First-principles data

Q: What does r²SCAN+SOC give for LaAuCd (P-62m) (r2SCAN structure)?
A: The (ρ₀λ)_a, constant mean free path is 22.2 ×10⁻¹⁶ Ω m², the resistivity–mean free path product for transport along c, constant-λ approximation is 12.6 ×10⁻¹⁶ Ω m² and the ρ×λ figure of merit (constant mean free path, from the isotropic average of the conductivity tensor) is 17.7 ×10⁻¹⁶ Ω m².

Q: What does HSE06 give for monoclinic Mo2As3 (No. 12) (r2SCAN-optimized geometry with lattice parameters b < c < a)?
A: The ρ×λ figure of merit (constant mean free path, from the isotropic average of the conductivity tensor) is 44.1 ×10⁻¹⁶ Ω m².

Q: What does HSE06 give for orthorhombic LuNiAl4 (No. 63) (r²SCAN meta-GGA geometry, axes labelled b, c, a from longest to shortest)?
A: The (ρ₀λ)_a, constant mean free path is 11.7 ×10⁻¹⁶ Ω m², the (ρ₀λ)_b, constant mean free path is 36.4 ×10⁻¹⁶ Ω m², the resistivity–mean free path product for transport along c, constant-λ approximation is 14.4 ×10⁻¹⁶ Ω m² and the ρ×λ figure of merit (constant mean free path, from the isotropic average of the conductivity tensor) is 16.5 ×10⁻¹⁶ Ω m².

Task: estimate the PBEsol result for tetragonal La3In4Ge (No. 140) (relaxed using the r2SCAN functional).
Answer: (ρ₀λ)_a, constant mean free path 29.6 ×10⁻¹⁶ Ω m², resistivity–mean free path product for transport along c, constant-λ approximation 32.0 ×10⁻¹⁶ Ω m² and ρ×λ figure of merit (constant mean free path, from the isotropic average of the conductivity tensor) 30.3 ×10⁻¹⁶ Ω m²

Q: What does r2SCAN give for hexagonal YAuGe (No. 186) (relaxed using the r2SCAN functional)?
A: The (ρ₀λ)_a, constant mean free path is 108 ×10⁻¹⁶ Ω m², the resistivity–mean free path product for transport along c, constant-λ approximation is 277 ×10⁻¹⁶ Ω m² and the ρ×λ figure of merit (constant mean free path, from the isotropic average of the conductivity tensor) is 136 ×10⁻¹⁶ Ω m².

Q: What does LAK give for tetragonal YPt2Si2 (No. 139) (relaxed using the r2SCAN functional)?
A: The (ρ₀λ)_a, constant mean free path is 12.7 ×10⁻¹⁶ Ω m², the resistivity–mean free path product for transport along c, constant-λ approximation is 9.12 ×10⁻¹⁶ Ω m² and the ρ×λ figure of merit (constant mean free path, from the isotropic average of the conductivity tensor) is 11.2 ×10⁻¹⁶ Ω m².

Task: estimate the PBEsol result for Y3Ir (Pnma) (r2SCAN structure, axes c < a < b).
Answer: (ρ₀λ)_a, constant mean free path 33.8 ×10⁻¹⁶ Ω m², (ρ₀λ)_b, constant mean free path 31.7 ×10⁻¹⁶ Ω m², resistivity–mean free path product for transport along c, constant-λ approximation 33.2 ×10⁻¹⁶ Ω m² and ρ×λ figure of merit (constant mean free path, from the isotropic average of the conductivity tensor) 32.9 ×10⁻¹⁶ Ω m²

Q: What does PBEsol give for cubic LiIrIn2 (No. 225) (remark: not checked against measurements)?
A: The ρ₀λ figure of merit in the constant-mean-free-path approximation is 9.64 ×10⁻¹⁶ Ω m².

Q: What does TASK give for LuNi2Si2 (I4/mmm) (remark: not checked against measurements)?
A: The (ρ₀λ)_a, constant mean free path is 11.5 ×10⁻¹⁶ Ω m², the resistivity–mean free path product for transport along c, constant-λ approximation is 7.46 ×10⁻¹⁶ Ω m² and the orientation-averaged ρ₀λ figure of merit in the constant-mean-free-path approximation is 9.74 ×10⁻¹⁶ Ω m².

Task: estimate the PBEsol result for LuPtSn (P-62m) (r2SCAN structure).
Answer: (ρ₀λ)_a, constant mean free path 42.8 ×10⁻¹⁶ Ω m², resistivity–mean free path product for transport along c, constant-λ approximation 14.1 ×10⁻¹⁶ Ω m² and ρ×λ figure of merit (constant mean free path, from the isotropic average of the conductivity tensor) 25.5 ×10⁻¹⁶ Ω m²

Task: estimate the LAK result for β-strontium disilicide (relaxed using the r2SCAN functional).
Answer: (ρ₀λ)_a, constant mean free path 21.0 ×10⁻¹⁶ Ω m², resistivity–mean free path product for transport along c, constant-λ approximation 38.9 ×10⁻¹⁶ Ω m² and ρ×λ figure of merit (constant mean free path, from the isotropic average of the conductivity tensor) 24.8 ×10⁻¹⁶ Ω m²

Task: estimate the r2SCAN result for monoclinic Y5Ru2 (No. 15) (r2SCAN-optimized geometry with lattice parameters b < c < a).
Answer: ρ×λ figure of merit (constant mean free path, from the isotropic average of the conductivity tensor) 32.5 ×10⁻¹⁶ Ω m²

Task: estimate the r2SCAN result for orthorhombic ScPtGa (No. 62) (r2SCAN-relaxed structure, b < a < c).
Answer: (ρ₀λ)_a, constant mean free path 9.64 ×10⁻¹⁶ Ω m², (ρ₀λ)_b, constant mean free path 13.5 ×10⁻¹⁶ Ω m², resistivity–mean free path product for transport along c, constant-λ approximation 22.9 ×10⁻¹⁶ Ω m² and ρ×λ figure of merit (constant mean free path, from the isotropic average of the conductivity tensor) 13.5 ×10⁻¹⁶ Ω m²

Task: estimate the HSE06 result for tetragonal LaRh2Si2 (No. 139) (relaxed using the r2SCAN functional).
Answer: (ρ₀λ)_a, constant mean free path 25.0 ×10⁻¹⁶ Ω m², resistivity–mean free path product for transport along c, constant-λ approximation 11.3 ×10⁻¹⁶ Ω m² and ρ×λ figure of merit (constant mean free path, from the isotropic average of the conductivity tensor) 17.8 ×10⁻¹⁶ Ω m²

Q: What does r²SCAN+SOC give for Ti2CdC (P63/mmc) (r2SCAN structure)?
A: The (ρ₀λ)_a, constant mean free path is 10.4 ×10⁻¹⁶ Ω m², the resistivity–mean free path product for transport along c, constant-λ approximation is 59.2 ×10⁻¹⁶ Ω m² and the ρ×λ figure of merit (constant mean free path, from the isotropic average of the conductivity tensor) is 14.3 ×10⁻¹⁶ Ω m².

Task: estimate the r2SCAN result for orthorhombic IrIn2 (No. 70) (r2SCAN-relaxed structure, a < b < c).
Answer: (ρ₀λ)_a, constant mean free path 11.9 ×10⁻¹⁶ Ω m², (ρ₀λ)_b, constant mean free path 15.9 ×10⁻¹⁶ Ω m², resistivity–mean free path product for transport along c, constant-λ approximation 15.4 ×10⁻¹⁶ Ω m² and ρ×λ figure of merit (constant mean free path, from the isotropic average of the conductivity tensor) 14.2 ×10⁻¹⁶ Ω m²

Q: What does r2SCAN give for BaRh2B2 (I4/mmm) (r2SCAN structure)?
A: The (ρ₀λ)_a, constant mean free path is 23.8 ×10⁻¹⁶ Ω m², the resistivity–mean free path product for transport along c, constant-λ approximation is 46.6 ×10⁻¹⁶ Ω m² and the ρ×λ figure of merit (constant mean free path, from the isotropic average of the conductivity tensor) is 28.4 ×10⁻¹⁶ Ω m².

Q: What does r²SCAN+SOC give for hexagonal NiPdAs (No. 189) (relaxed using the r2SCAN functional)?
A: The (ρ₀λ)_a, constant mean free path is 13.5 ×10⁻¹⁶ Ω m², the resistivity–mean free path product for transport along c, constant-λ approximation is 12.3 ×10⁻¹⁶ Ω m² and the ρ×λ figure of merit (constant mean free path, from the isotropic average of the conductivity tensor) is 13.0 ×10⁻¹⁶ Ω m².

Q: What does HSE06 give for orthorhombic CaPdCd (No. 62) (r2SCAN-relaxed structure, b < a < c)?
A: The (ρ₀λ)_a, constant mean free path is 16.4 ×10⁻¹⁶ Ω m², the (ρ₀λ)_b, constant mean free path is 13.8 ×10⁻¹⁶ Ω m², the resistivity–mean free path product for transport along c, constant-λ approximation is 15.0 ×10⁻¹⁶ Ω m² and the ρ×λ figure of merit (constant mean free path, from the isotropic average of the conductivity tensor) is 15.0 ×10⁻¹⁶ Ω m².

Task: estimate the HSE06 result for tetragonal Ta5Ga3 (No. 140) (relaxed using the r2SCAN functional).
Answer: (ρ₀λ)_a, constant mean free path 33.8 ×10⁻¹⁶ Ω m², resistivity–mean free path product for transport along c, constant-λ approximation 13.3 ×10⁻¹⁶ Ω m² and ρ×λ figure of merit (constant mean free path, from the isotropic average of the conductivity tensor) 22.3 ×10⁻¹⁶ Ω m²

Q: What does r²SCAN+SOC give for cubic SrBi3 (No. 221) (relaxed using the r2SCAN functional) (remark: without dispersion, so weakly bound layers or chains may lie too far apart)?
A: The ρ₀λ figure of merit in the constant-mean-free-path approximation is 16.2 ×10⁻¹⁶ Ω m².

Task: estimate the r2SCAN result for tetragonal CaNiGe (No. 129) (relaxed using the r2SCAN functional).
Answer: (ρ₀λ)_a, constant mean free path 9.34 ×10⁻¹⁶ Ω m², resistivity–mean free path product for transport along c, constant-λ approximation 29.7 ×10⁻¹⁶ Ω m² and ρ×λ figure of merit (constant mean free path, from the isotropic average of the conductivity tensor) 12.1 ×10⁻¹⁶ Ω m²

Task: estimate the LAK result for Sr4Bi3 (I-43d) (r2SCAN structure) (remark: without dispersion, so weakly bound layers or chains may lie too far apart).
Answer: ρ₀λ figure of merit in the constant-mean-free-path approximation 40.8 ×10⁻¹⁶ Ω m²

Q: What does PBEsol give for SrIrGe3 (I4mm) (r2SCAN structure)?
A: The (ρ₀λ)_a, constant mean free path is 24.2 ×10⁻¹⁶ Ω m², the resistivity–mean free path product for transport along c, constant-λ approximation is 14.6 ×10⁻¹⁶ Ω m² and the ρ×λ figure of merit (constant mean free path, from the isotropic average of the conductivity tensor) is 19.8 ×10⁻¹⁶ Ω m².